| Crystal | Symmetry | Case | Theory | Remark | Result |
|---|---|---|---|---|---|
| tetragonal Ca-Ga-In compound CaGaIn5 | P4/mmm | - | PET-MAD-S 1.6 (machine-learned potential) | - | lowest zone-center optical phonon frequency (negative if imaginary) 19.90 1/cm |
| YAgTe2 | P2/m | - | MACE-MPA-0 (machine-learned potential) | - | atomic volume 32.1 Å^3/atom |
| rhombohedral lanthanum rhodium selenide La2RhSe | R-3m | - | MACE-MPA-0 (machine-learned potential) | - | K0 58 GPa |
| orthorhombic ZnPb3STeSe2 | Amm2 | - | r²SCAN | - | hole effective mass (harmonic mean over directions) 0.290 m0 |
| trigonal Ti2VSiC4 | P3m1 | on the lattice of WTi2SiC4 | PBEsol | - | lowest zone-center optical phonon frequency (negative if imaginary) 81.46 1/cm |
| trigonal strontium zinc fluoride SrZn2F6 | P-31m | +1% uniaxial strain along [1-100] | PBEsol | - | calculated band gap 4.59 eV |
| InGaAlAs3 | Cm | - | PET-OMAD-S (machine-learned potential) | - | modulus of rigidity (Hill average) 30.37 GPa; isotropic Young's modulus in the Voigt–Reuss–Hill (VRH) scheme 78.04 GPa; Poisson's ratio (Hill) 0.285; empirically predicted hardness HV 4.586 GPa; speed of sound (longitudinal, polycrystalline) 4.525 km/s; polycrystalline shear wave velocity 2.482 km/s |
| tetragonal Co-Ni-Zn-Ga compound CoNiZnGa | I-4m2 | - | MVS | - | electronic DOS in a window of about ±0.2 eV centered on the Fermi energy 0.616 states/eV per atom; average band velocity magnitude at EF 3.627 10⁵ m/s |
| rhombohedral Ni2LiIO6 | R3 | - | HSE06 | - | atomic volume 10.5 Å^3/atom |
| monoclinic Sn5GeSi4C2 | Cm | -2% biaxial strain in the (001) plane | HSE06 | - | calculated band gap 0.00 eV |
| orthorhombic Rh-Ir compound RhIr3 | Cmmm | - | r2SCAN+SOC | - | atomic volume 14.1 Å^3/atom |
| cubic CaRbBr3 | - | - | LDA | - | atomic volume 33.5 Å^3/atom |
| rhombohedral perovskite CuLaO3 | - | - | HSE06 | - | electronic DOS in a window of about ±0.2 eV centered on the Fermi energy 0.196 states/eV per atom |
| rhombohedral cadmium mercury zinc sulfide CdHgZn2S4 | R3m | -4.5% uniaxial strain along [11-20], other dimensions held | HSE06 | - | lowest zone-center optical phonon frequency (negative if imaginary) 26.31 1/cm |
| trigonal Zn3HgSe3Te | P3m1 | - | PET-MAD-S 1.6 (machine-learned potential) | - | modulus of rigidity (Hill average) 22.27 GPa; isotropic Young's modulus in the Voigt–Reuss–Hill (VRH) scheme 58.53 GPa; single-crystal elastic constant C11 81.20 GPa; single-crystal elastic constant C12 38.38 GPa; single-crystal elastic constant C13 32.29 GPa; single-crystal elastic constant C33 105.1 GPa |
| 2-MnP4 | - | -1% biaxial strain in the (010) plane | r²SCAN | - | lowest zone-center optical phonon frequency (negative if imaginary) 172.8 1/cm |
| orthorhombic hafnium zirconium titanium oxide Hf2ZrTiO8 | Imm2 | - | CHGNet 0.3.0 (machine-learned potential) | - | atomic volume 12.4 Å^3/atom |
| HfTaCu | P4/mmm | - | HSE06 | - | ΔHf 0.05 eV per atom |
| tetragonal Ca-Zn-Al compound CaZn3Al | I4mm | - | r2SCAN+rVV10 | - | calculated band gap 0.00 eV |
| trigonal Zr-Ni-Zn-Al compound ZrNiZnAl | P-3m1 | - | BEEF-vdW | - | electronic DOS in a window of about ±0.2 eV centered on the Fermi energy 0.504 states/eV per atom |
| tetragonal rubidium potassium calcium hydride RbKCaH4 | I4mm | +3.6% shear strain between [001] and [100] | PBEsol | - | calculated minimum direct band gap 3.189 eV |
| hexagonal Ni-Sn compound NiSn | P63/mmc | +0.75% uniaxial strain along [0001] | HSEsol | without LO-TO splitting | maximum zone-center phonon frequency (no LO-TO splitting) 268 1/cm |
| ZnSiN2 | I-42d | +1% biaxial strain in the (001) plane | PBEsol | - | calculated band gap 3.17 eV |
| Nb2CSb MAX phase | - | - | r²SCAN | - | atomic volume 16.0 Å^3/atom |